Computed values

compound & space group & system & method & result \\
\hline
GaBSb2 & P3m1 & (11-20) surface, 4.0 Å film & DFT (PBEsol) & mean distance to the closest neighbouring atom 2.287 Å; film thickness t from the outermost nuclear positions 2.892 Å; minimum interatomic distance 2.181 Å \\
Sb$_4$Se$_3$S$_3$ & - & 2D sheet & DFT (PBEsol) & mean distance to the closest neighbouring atom 2.552 Å; z$_{max}$ − z$_{min}$ of the atomic positions 6.833 Å; unit-cell parameter a 3.851 Å; b 13.99 Å; mean nearest-neighbour distance of S 2.510 Å; mean nearest-neighbour distance of Se 2.620 Å \\
Heusler Co$_2$MnGa & - & (110) facet, 4.0-Å-thick slab & DFT (PBEsol) & mean distance to the closest neighbouring atom 2.389 Å; film thickness t from the outermost nuclear positions 2.470 Å; minimum interatomic distance 2.365 Å \\
AlTaO$_4$ & I4$_1$md & (110) facet, 9.2-Å-thick slab & DFT (r2SCAN) & mean distance to the closest neighbouring atom 1.868 Å; film thickness t from the outermost nuclear positions 8.793 Å; minimum interatomic distance 1.841 Å \\
orthorhombic MgSiN$_2$ & Pna2$_1$ & (100) facet, 5.3-Å-thick slab & DFT (PBEsol) & mean distance to the closest neighbouring atom 1.745 Å; film thickness t from the outermost nuclear positions 3.509 Å; minimum interatomic distance 1.652 Å \\
Lu & P63/mmc & (0001) surface, 21.9 Å film & DFT (PBE) & mean distance to the closest neighbouring atom 3.389 Å; film thickness t from the outermost nuclear positions 19.12 Å; minimum interatomic distance 3.374 Å \\
Tl & - & (0001) film, about 14 Å thick, with Al for the outermost Tl & DFT (PBE) & mean distance to the closest neighbouring atom 3.166 Å; z$_{max}$ − z$_{min}$ of the atomic positions 10.08 Å; distance from a substituted site to the nearest host atom in the film 3.092 Å \\
TiNiGe$_2$ & Pmn2$_1$ & (100) facet, 7.7-Å-thick slab & DFT (r2SCAN) & mean distance to the closest neighbouring atom 2.456 Å; film thickness t from the outermost nuclear positions 6.126 Å; minimum interatomic distance 2.335 Å \\
Al$_2$NP & R3m & (11$\bar{2}$0) facet, 8.6-Å-thick slab & DFT (PBEsol) & mean distance to the closest neighbouring atom 1.983 Å; film thickness t from the outermost nuclear positions 7.988 Å; minimum interatomic distance 1.814 Å \\
ScInN$_2$ & R$\bar{3}$m & (10$\bar{1}$0) facet, 4.7-Å-thick slab & DFT (PBEsol) & mean distance to the closest neighbouring atom 2.095 Å; film thickness t from the outermost nuclear positions 4.988 Å; minimum interatomic distance 1.976 Å \\
Sr2FeO4 & - & (001) film, about 12 Å thick (on the ordered crystal's own axes), with Cd for the outermost Sr & DFT (PBE) & mean distance to the closest neighbouring atom 2.079 Å; z$_{max}$ − z$_{min}$ of the atomic positions 9.980 Å; distance from a substituted site to the nearest host atom in the film 2.492 Å \\
Mg3ZnS4 & P4/mmm & (110) surface, 12.7 Å film & DFT (LDA) & mean distance to the closest neighbouring atom 2.484 Å; film thickness t from the outermost nuclear positions 10.43 Å; minimum interatomic distance 2.376 Å \\